Simulation summary

With DD-r2SCAN, we obtain for substitutional Sb neighboring substitutional Te (Sb(Si)–Te(Si)) in Si (total magnetic moment 0 μB for q = +1 and 1 μB for q = 0) (remark: it has rearranged away from the named sites; depends on the cell's size; such values missed their lab check) a luminescence band width at 0 K for capture of an electron by the defect with charge +1 of 0.06 eV and a PL band width W(0 K) for hole capture by the 0 state of 0.07 eV.
Calculations on an O atom (neighbours Ga at 1.89 Å (which has 6 O), In at 2.23 Å (6 O), In at 2.26 Å (6 O), In at 2.28 Å (4 O); 3.51 Å from the defect) at an O vacancy (charge 0; the missing O was bonded to 2 In and 2 Ga; nearest metals In at 1.7 Å, Ga at 1.7 Å, In at 2.1 Å, Ga at 2.9 Å and Ga at 3.6 Å) in amorphous In-Ga oxide (In:Ga = 2:1) with HSE06 ΔSCF on r2SCAN geometries (remark: not checked against measurements; a learned potential made the glass; includes a lasting rearrangement of the glass) yield a ΔBE(O 1s) relative to the O mean in the defect-free film of -0.49 eV.